Calculated properties

compound & symmetry & system & method & cost of the cheapest exchange of two atoms by a learned potential, in cells that it relaxed and DFT didn't [eV] & height of the lowest other order in the smallest cells, or in any if it lies clearly below the crystal, by a learned potential, in cells that it relaxed and DFT didn't [meV per atom] \\
\hline
magnesium vanadium oxide Mg$_4$VO$_5$ & R-3m, rhombohedral & pair: Mg V & a learned potential & 0.03 & 3 \\